DFT results

crystal & symmetry & case & theory & remark & result \\
\hline
ordered CaPd2Si0.5Ge0.5As & Amm2, #38 & - & PET-MAD-S 1.6 (machine-learned potential) & - & mean atomic volume 18.4 A^3/atom \\
Zr2S & P63/mmc & - & DFT (r2SCAN) & - & mean atomic volume 20.4 A^3/atom \\
Mo2Ti & Cmmm, #65 & - & DFT (r2SCAN) & - & mean atomic volume 15.6 A^3/atom \\
Pd5Mg & Cmmm, #65 & at 1.5 GPa & vdW-DF-cx & - & mean atomic volume 14.7 A^3/atom \\
TiK2TeO6 & Fm-3m, #225 & - & hybrid DFT (HSE06) & - & mean atomic volume 11.8 A^3/atom \\
AlIn4CuS8 & P-42m, #111 & on the lattice of CuIn4AlSe8 & hybrid DFT (HSE06) & - & calculated min. direct gap 1.461 eV \\
RbKAuP & P21/m & - & r2SCAN+D4 & - & reciprocal of the direction-averaged inverse hole effective mass 1.631 m0 \\
Au2Mg2Ba & I4/mmm, #139 & - & DFT (LDA) & doubtful: it includes the strain energy of another functional's geometry & formation energy -0.60 eV/atom \\
ordered Mg0.2Cd0.4Zn0.4O & Imm2, #44 & - & PET-OMat-S (machine-learned potential) & - & minimum optical phonon frequency ω_min at the Γ point (imaginary modes negative) 55.76 cm-1; directionally averaged lattice thermal conductivity κ_L at room temperature 14.29 W/mK; mean phonon thermal conductivity κ_ph at room temperature, excluding phonon-isotope scattering 15.05 W/mK \\
BaCa2SeO6 & R-3 & +1% biaxial strain in the (0001) plane & DFT (r2SCAN) & - & mean atomic volume 14.4 A^3/atom \\
NiRuSc2 & P4/mmm, #123 & at 10 GPa & DFT-PBEsol & - & D(E) averaged from about 0.2 eV below to about 0.2 eV above E_F 0.400 states/eV per atom \\
Ga3NP2 & Imm2, #44 & -0.8% biaxial strain in the (001) plane & DFT-PBEsol & - & mean atomic volume 16.7 A^3/atom \\
ordered K0.5Li0.5BO2 & I-4, #82 & - & r2SCAN+D3(BJ)-ATM & - & one-third of the trace of the high-frequency dielectric tensor 2.871; static refractive index n(0) averaged over directions 1.694; optical anisotropy Δn (n_e − n_o) -0.010 \\
HgCs2ClBr3 & Immm, #71 & +1% biaxial strain in the (100) plane & r2SCAN+rVV10+SOC & - & total energy per atom referenced to zero strain 0.847 meV per atom; average of the two in-plane principal stresses (tension taken as positive) 0.358 GPa \\
AuLuSTe & R-3m, #166 & - & rVV10 & - & calculated density 8.235 g cm⁻³; mean nearest-neighbour (NN) spacing 2.723 Å; a-axis length 4.482 Å; c 36.96 Å; average distance from the Lu site to its 4 nearest neighbors 2.771 Å \\
SnIrRuIn & Imm2, #44 & - & hybrid DFT (HSE06) & - & calculated VBM–CBM gap 0.00 eV \\
Ba2ZrNbO6 & Fm-3m & - & DFT (r2SCAN) & - & calculated density 6.437 g cm⁻³; mean nearest-neighbour (NN) spacing 2.223 Å; a-axis length 8.303 Å; average distance from the Nb site to its 6 nearest neighbors 2.035 Å \\
ordered In0.5Al0.5As0.5Sb0.5 & P3m1, #156 & - & DFT-PBEsol & - & mean atomic volume 28.6 A^3/atom \\
ordered GaP0.8Sb0.2 & Cm, #8 & - & MACE-MPA-0 (machine-learned potential) & - & modulus of rigidity (Hill average) 38.49 GPa; Young's modulus E in the Hill approximation 97.86 GPa; Poisson's ratio from the Hill-averaged bulk and shear moduli 0.271; Vickers hardness H_V from an empirical formula 5.811 GPa; aggregate compressional wave velocity V_P 5.278 km/s; transverse sound velocity v_t of the polycrystalline aggregate 2.956 km/s \\
BAl2N3 & Cc, #9 & +2% biaxial strain in the (100) plane, other dimensions held & DFT-PBEsol & - & ε_s 10.0 \\
SnSi11 & P3m1, #156 & on the lattice of GeSi11 & optB88-vdW & - & D(E) averaged from about 0.4 eV below to about 0.4 eV above E_F 0.098 states/eV per atom \\
Sr2AsI & R-3m, #166 & +3% uniaxial strain along [1-100] & DD-PBE0+SOC & - & calculated min. direct gap 2.622 eV \\
Sn2ScLiO6 & R3, #146 & -2.4% uniaxial strain along [0001] & hybrid DFT (HSE06) & - & average lateral strain 0.608 % \\
AlIn3NSb3 & Amm2, #38 & +4.5% shear strain between [010] and [001] & DFT (r2SCAN) & - & calculated VBM–CBM gap 0.00 eV \\
As2TeSeCl2 & P-1, #2 & - & TASK & - & reciprocal of the direction-averaged inverse hole effective mass 0.665 m0 \\
ordered Zr0.5Ti0.25Hf0.25O2 & Imm2, #44 & - & DFT-PBEsol & - & K_0 217 GPa \\
Sn6SiO8 & F-43m, #216 & at 5 GPa & HISS & - & calculated VBM–CBM gap 1.90 eV \\
TiSi2C3 & P3m1, #156 & - & DFT (r2SCAN) & doubtful & m_e* 0.79 m0 \\
Pt4Sc4GdLaMg2 & C2/m, #12 & - & DFT (r2SCAN) & - & D(E) averaged from about 0.4 eV below to about 0.4 eV above E_F 0.734 states/eV per atom; spin polarisation near the Fermi level -1.02 %; highest Gamma-point phonon wavenumber of the calculated cell 302.7 cm-1; largest local spin magnetic moment μ_spin 7.235 μB; alloy formation enthalpy from the P-3m1 parent compounds MgLaSc2Pt2 and MgGdSc2Pt2 3.464 meV per atom \\
Sr3Sc2Li2O5Se2 & I4/mmm & - & vdW-DF-C09 & - & calculated VBM–CBM gap 3.37 eV \\
NiIrW2 & Pmmm, #47 & - & DFT-PBEsol & - & D(E) averaged from about 0.4 eV below to about 0.4 eV above E_F 0.677 states/eV per atom; highest Gamma-point phonon wavenumber of the calculated cell 241.9 cm-1 \\
Lu4S & R-3m, #166 & - & hybrid DFT (HSE06) & - & calculated VBM–CBM gap 0.00 eV \\